DFT results

| crystal | space group | system | theory | remark | transverse ordinary magnetoresistance Δρ/ρ_0 (three-axis mean, B × mean free path = 100 T·nm) [%] | transverse ordinary magnetoresistance Δρ/ρ_0 (three-axis mean, B × mean free path = 1000 T·nm) [%] | longitudinal orbital MR ratio [ρ(B) − ρ(0)]/ρ(0) at Bℓ = 100 T nm, three-axis mean [%] | longitudinal orbital MR ratio [ρ(B) − ρ(0)]/ρ(0) at Bℓ = 1000 T nm, three-axis mean [%] |
|---|---|---|---|---|---|---|---|---|
| magnesium ruthenium boride (Mg2Ru5B4) | #55 | r2SCAN structure, axes c < a < b | PBEsol + Boltzmann transport with a constant mean free path | not checked against measurements | 3.0 | 53 | 0.91 | 15 |
| Hf5NiSn3 | P63/mcm | r2SCAN structure | LAK + Boltzmann transport with a constant mean free path | not checked against measurements | 4.5 | 98 | 2.6 | 38 |
| T1-Mo5Si3 | - | r2SCAN structure | r²SCAN + Boltzmann transport with a constant mean free path | not checked against measurements | 2.3 | 56 | 1.1 | 16 |
| K2Au3 | Immm | r2SCAN structure, axes a < b < c | r²SCAN + Boltzmann transport with a constant mean free path | not checked against measurements | 1.1 | 27 | 0.40 | 8.6 |
| B33 HfNi | Cmcm | r2SCAN structure, axes a < c < b | LAK + Boltzmann transport with a constant mean free path | not checked against measurements | 1.0 | 35 | 0.57 | 17 |
| nickel telluride (NiTe) | #166 | r2SCAN structure | r²SCAN+SOC + Boltzmann transport with a constant mean free path | not checked against measurements; without dispersion, so weakly bound layers or chains may lie too far apart | 0.49 | 20 | 0.20 | 7.9 |
| LaRu2Al2B | P4/mmm | r2SCAN structure | HSE06 + Boltzmann transport with a constant mean free path | not checked against measurements | 1.4 | 51 | 0.44 | 12 |
| Cu3Au-type Pt3Sc | - | r2SCAN structure | r²SCAN+SOC + Boltzmann transport with a constant mean free path | not checked against measurements | 0.62 | 24 | 0.41 | 18 |
| L21 InAg2Y | - | r2SCAN structure | LAK + Boltzmann transport with a constant mean free path | not checked against measurements | 1.9 | 56 | 1.2 | 17 |
| zirconium antimonide (Zr5Sb4) | #193 | r2SCAN structure | LAK + Boltzmann transport with a constant mean free path | not checked against measurements | 4.2 | 68 | 2.2 | 28 |
| Rh2Sb | Pnma | r2SCAN structure, axes b < a < c | r²SCAN + Boltzmann transport with a constant mean free path | not checked against measurements | 1.9 | 55 | 0.78 | 16 |
| titanium phosphide (TiP2) | #62 | r2SCAN structure, axes b < a < c | PBEsol + Boltzmann transport with a constant mean free path | not checked against measurements | 3.3 | 74 | 1.2 | 16 |
| intermetallic Nb3Bi | #223 | r2SCAN structure | HSE06 + Boltzmann transport with a constant mean free path | not checked against measurements | 7.9 | 140 | 3.1 | 31 |
| intermetallic ScAgSn | #189 | r2SCAN structure | HSE06 + Boltzmann transport with a constant mean free path | not checked against measurements | 1.4 | 78 | 0.40 | 11 |
| SrMg2Pd | Cmcm | r2SCAN structure, axes a < c < b | HSE06 + Boltzmann transport with a constant mean free path | not checked against measurements | 3.6 | 71 | 1.3 | 21 |
| Nb5Pd4P4 | I4/m | r2SCAN structure | r²SCAN + Boltzmann transport with a constant mean free path | not checked against measurements | 2.6 | 69 | 1.1 | 22 |